Computed values

SbRuO3 in R3c | SevenNet-l3i5 (machine-learned potential) | lowest optical phonon at the zone centre (negative if imaginary) 100.9 cm⁻¹
Ruddlesden-Popper TiSr2O4 in I4/mmm | CHGNet 0.3.0 (machine-learned potential) | lowest optical phonon at the zone centre (negative if imaginary) 100.5 cm⁻¹
Ge6TeS2Se3 in Cm | PET-OMAD-S (machine-learned potential) | lowest optical phonon at the zone centre (negative if imaginary) 38.11 cm⁻¹
Ni6PtPdSi8 in Pm | MACE-MPA-0 (machine-learned potential) | lowest optical phonon at the zone centre (negative if imaginary) 73.90 cm⁻¹
In2YN3 in P-3m1 | LDA | lowest optical phonon at the zone centre (negative if imaginary) 101.8 cm⁻¹
Ni3K2SbO8 in R-3m | CHGNet 0.3.0 (machine-learned potential) | lowest optical phonon at the zone centre (negative if imaginary) -186.5 cm⁻¹
TiSnSr2O6 in I4/m | PBEsol | lowest optical phonon at the zone centre (negative if imaginary) -40.75 cm⁻¹
ZrGeTe in P4/nmm, ε = +2.4% along [001], all other strain components zero | LDA | lowest optical phonon at the zone centre (negative if imaginary) 92.48 cm⁻¹